Formula & Symmetry & System & Theory & Remark & Result & expt. \\
\hline
Cu$_{2}$InSScSe$_{3}$ & No. 1 & - & SevenNet-0 (machine-learned potential) & - & lowest optical phonon at the zone centre (negative if imaginary) 49.01 cm⁻¹ & - \\
CaSn2 & P-3m1 & +1.5% uniaxial strain along [11-20] & r2SCAN & - & energy relative to the unstrained cell 0.621 meV/atom; uniaxial stress, positive in tension 0.653 GPa & - \\
titanium telluride Ti$_{5}$Te & No. 65 & P = 12 GPa & PBEsol & without LO-TO splitting & highest zone-center phonon 296 cm⁻¹ & - \\
AgCuCdGeSe4 & I-4 & - & r2SCAN & doubtful & mean lattice thermal conductivity at 300 K 1.395 W/(m K); lattice thermal conductivity across the c axis at 300 K 1.493 W/(m K); lattice thermal conductivity along the c axis at 300 K 1.201 W/(m K); mean lattice thermal conductivity at 300 K with a single isotope of each element 1.403 W/(m K) & - \\
intermetallic LiTi$_{2}$Ir$_{3}$ & No. 123 & - & PBEsol & - & density of states within about 0.2 eV of the Fermi level 0.369 states/eV per atom & - \\
strontium europium iridium germanide SrEuIr$_{4}$Ge$_{4}$ & No. 65 & - & HSE06 & - & volume 19 Å³ per atom & - \\
MgS$_{2}$Se$_{2}$Sn$_{3}$ & No. 160 & - & HSE06 & - & volume 25 Å³ per atom & - \\
bismuth gold fluoride BiAuF$_{6}$ & No. 225 & - & r2SCAN & - & density 5.329 g/cm³; mean distance to the nearest neighbour 2.146 Å; lattice constant a 8.654 Å; mean distance from the Bi site to its 6 nearest neighbours 2.187 Å & - \\
iron palladium carbide Fe$_{3}$PdC & No. 221 & - & r2SCAN & - & density 8.210 g/cm³; mean distance to the nearest neighbour 2.094 Å; lattice constant a 3.867 Å; mean distance from the C site to its 6 nearest neighbours 1.934 Å & - \\
barium cadmium tantalate & No. 164 & - & G0W0+BSE & - & binding energy of the lowest direct exciton 0.734 eV; energy of the lowest bright exciton 4.922 eV; refractive index at 589 nm with excitons 2.191 & - \\
AlLaZnIn2 & I-4m2 & - & HISS+SOC & - & theoretical band gap 0.0 eV & - \\
Ca2HfSe4 & I4/mmm & - & HSE12 & - & theoretical smallest direct gap 1.255 eV & - \\
Ce2N2Se & P-3m1 & -3% biaxial strain in the (0001) plane & DD-r²SCANH & - & theoretical smallest direct gap 1.783 eV & - \\
intermetallic AgPt & No. 129 & - & r2SCAN & - & resistivity times mean free path, ρλ (in the basal plane) 7.318 10⁻¹⁶ Ω m²; resistivity times mean free path, ρλ (along c) 16.41 10⁻¹⁶ Ω m² & - \\
Ba2BeN2 & I4/mmm & +1.5% uniaxial strain along [100] & HSE06 & - & theoretical band gap 1.6 eV & - \\
InNH2 & P3m1 & - & r²SCAN+D3(BJ) & - & volume 13 Å³ per atom & - \\
Hg$_{3}$MgS$_{5}$SeZn$_{2}$ & No. 8 & - & r2SCAN & - & mean distance from Zn to its 4 nearest neighbours 2.368 Å; mean distance from Hg to its 4 nearest neighbours 2.576 Å & - \\
LaOPZn & No. 166 & uniaxial ε_[11$\bar{2}$0] = -4.5%, ε$_{⊥}$ = 0 & r²SCAN+D3(BJ) & - & energy relative to the unstrained cell 23.16 meV/atom; uniaxial stress, positive in tension -9.357 GPa & - \\
rubidium potassium silver arsenide RbKAgAs & No. 11 & - & N12 & - & electron effective mass 0.25 electron masses & - \\
intermetallic ScRuNiIn & No. 216 & - & BLYP & - & lowest optical phonon at the zone centre (negative if imaginary) 138.1 cm⁻¹ & - \\
vanadium niobium molybdenum phosphide VNbMoP$_{3}$ & No. 146 & - & PET-MAD-S 1.6 (machine-learned potential) & - & lowest optical phonon at the zone centre (negative if imaginary) 200.8 cm⁻¹ & - \\
Nd2Ni2GeSi & P-6m2 & - & PBEsol & - & formation energy -0.7 eV per atom & - \\
intermetallic Hf$_{2}$ZrGa$_{3}$Al$_{6}$ & No. 69 & - & r2SCAN & - & lowest optical phonon at the zone centre (negative if imaginary) 70.16 cm⁻¹ & - \\
cadmium zinc selenide CdZn$_{5}$Se$_{6}$ & No. 160 & - & r2SCAN & - & formation energy -0.8 eV per atom & - \\
As$_{3}$BIn$_{3}$Sb & No. 160 & - & HSE06 & doubtful & theoretical smallest direct gap 0.348 eV & - \\
intermetallic Hf$_{4}$Cr & No. 87 & - & r2SCAN & - & density of states within about 0.2 eV of the Fermi level 1.150 states/eV per atom; shear modulus (Hill average) 32.57 GPa; Young's modulus (Hill average) 88.96 GPa; elastic constant C11 141.5 GPa; elastic constant C12 100.9 GPa; elastic constant C13 73.84 GPa & - \\
boron trisulfide & No. 36 & - & r2SCAN & - & theoretical band gap 2.4 eV & B2S3 (phase not stated): band gap = 3.7 eV \\
CsRb2MgBr5 & Immm & - & LDA & doubtful & hole mass (harmonic mean over directions) 1.650 m_e & - \\
CaRuIrSi2 & I-4m2 & - & PBEsol & - & elastic constant C33 198.9 GPa; elastic constant C44 71.96 GPa; Drude plasma energy (mean over directions) 3.983 eV; Drude plasma energy (in the basal plane) 3.735 eV; Drude plasma energy (along c) 4.437 eV; resistivity times mean free path, ρλ (mean over directions) 14.17 10⁻¹⁶ Ω m² & - \\
AgCuFr$_{2}$OS$_{3}$ & No. 8 & - & PBEsol & - & elastic Debye temperature 95.58 K & - \\
ordered Sn$_{0.5}$Ge$_{0.5}$O$_{2}$ & No. 109 & - & RPA@r²SCAN & - & energy of mixing from GeO2 and SnO2 in the P42/mnm structure 50.07 meV/atom & - \\
BeO & P42/mnm & -0.5% uniaxial strain along [001] & PBEsol on HSE06 bands with spin–orbit coupling & - & electron mobility at 300 K (mean over directions) 431.5 cm²/(V s); electron mobility at 300 K (along the stress) 480.9 cm²/(V s); electron mobility at 300 K (across the stress, on average) 406.8 cm²/(V s) & - \\